DFT results

AlScPAs (#9) / PBEsol / direction-averaged hole mass m$_{h}$ (harmonic mean): 1.140 mₑ
BaCaF2Br2 (R3m) / PBE / direction-averaged hole mass m$_{h}$ (harmonic mean): 1.847 mₑ
In$_{2}$AlGa$_{3}$N$_{6}$ (#157), -3% uniaxial deformation along [1$\bar{1}$00] / r²SCAN / direction-averaged hole mass m$_{h}$ (harmonic mean): 0.436 mₑ / E$_{strain}$: 9.059 meV atom⁻¹ / σ (uniaxial, tension positive): -7.829 GPa
ordered Si$_{0.5}$Ge$_{0.5}$O$_{2}$ (#4) / PW91 (remark: doubtful) / direction-averaged hole mass m$_{h}$ (harmonic mean): 3.266 mₑ